Q: What does r2SCAN give for a Zn atom (bonded to 4 O; 3.54 Å from the defect) at interstitial H (charge +1; as a hydroxyl; nearest metals Ga at 2.4 Å, In at 2.7 Å, Ga at 3.3 Å, Zn at 3.5 Å and Ga at 3.7 Å) in a-InGaZnO4 at a low density of 4.75 g/cm³ (remark: such values missed their lab check; a learned potential made the glass)?
A: The ⁶⁷Zn NQCC (C_Q) is 30.4 MHz and the quadrupolar asymmetry parameter ηQ is 0.33.